First-principles data

At the r2SCAN+rVV10 level, Cmc2_1 BaMgF4 (010) covered by Pm-3m Sr3BiN (110) shows a work of separation of 0.728 J/m², a shortest distance across of 2.42 Å and an interface dipole of -1.11 eV.
At the r2SCAN+rVV10 with HSE06 band edges level, the Cmce Bi2TeO6 (110)/Pnnm RuP2 (010) heterojunction shows a valence offset (film less substrate) of -1.82 eV and a conduction offset (film less substrate) of 0.102 eV.
According to r2SCAN+rVV10 with HSE06 band edges, the P2_12_12_1 Ag2GeO3 (001)/Aea2 Si2CN4 (100) heterojunction has a valence offset (film less substrate) of 0.215 eV and a conduction offset (film less substrate) of -4.31 eV.
According to r2SCAN+rVV10, P6/mmm YB2 (10-11) covered by Im-3m Li (100) has a work of separation of 1.66 J/m², a shortest distance across of 2.26 Å and a contact potential of -0.263 eV.